First-principles data

Calculations on HfAlMn2SiN5 (No. 4) (temperature: 300, grain: 20) with Boltzmann equation in PET-OMat, on a structure that the potential relaxed and DFT didn't yield a mean width of the phonons, as a share of their frequency, at 300 K by the Boltzmann equation in a learned potential of 0.93 %, a share of the lattice thermal conductivity that is tunnelling between modes at 300 K by the Boltzmann equation in a learned potential of 1.20 %, a share of the heat-carrying phonons' scattering that is by four-phonon collisions at 300 K by the Boltzmann equation in a learned potential of 5.2 % and a free path beyond which half of the heat is carried at 300 K by the Boltzmann equation in a learned potential of 115.4 nm. With Boltzmann equation in PET-MAD, on a structure that the potential relaxed and DFT didn't, we obtain for SnTiO3 (No. 99) (temperature: 300) a mean width of the phonons, as a share of their frequency, at 300 K by the Boltzmann equation in a learned potential of 10.30 %. Calculations on AuDySrTe3 (No. 62) (temperature: 300) with Boltzmann equation in PET-OMat, on a structure that the potential relaxed and DFT didn't yield a mean width of the phonons, as a share of their frequency, at 300 K by the Boltzmann equation in a learned potential of 15.40 %. With Boltzmann equation in PET-MAD, on a structure that the potential relaxed and DFT didn't, we obtain for Al2Li3P3O12 (No. 230) (temperature: 300) a mean width of the phonons, as a share of their frequency, at 300 K by the Boltzmann equation in a learned potential of 15.81 %. Calculations on NiGe5As4 (No. 82) (temperature: 300) with Boltzmann equation in PET-MAD, on a structure that the potential relaxed and DFT didn't yield a mean width of the phonons, as a share of their frequency, at 300 K by the Boltzmann equation in a learned potential of 0.80 %, a share of the lattice thermal conductivity that is tunnelling between modes at 300 K by the Boltzmann equation in a learned potential of 1.24 %, a share of the heat-carrying phonons' scattering that is by four-phonon collisions at 300 K by the Boltzmann equation in a learned potential of 8.4 % and a free path beyond which half of the heat is carried at 300 K by the Boltzmann equation in a learned potential of 80.4 nm. With Boltzmann equation in PET-MAD, on a structure that the potential relaxed and DFT didn't, we obtain for calcium metavanadate (No. 15) (temperature: 300) a mean width of the phonons, as a share of their frequency, at 300 K by the Boltzmann equation in a learned potential of 10.08 %. Calculations on SnCdCuCs4Sb (No. 51) (temperature: 300) with Boltzmann equation in PET-MAD, on a structure that the potential relaxed and DFT didn't yield a mean width of the phonons, as a share of their frequency, at 300 K by the Boltzmann equation in a learned potential of 5.27 %. With Boltzmann equation in PET-MAD, on a structure that the potential relaxed and DFT didn't, we obtain for TaAuCu2Se4 (No. 111) (temperature: 300) a mean width of the phonons, as a share of their frequency, at 300 K by the Boltzmann equation in a learned potential of 15.93 %.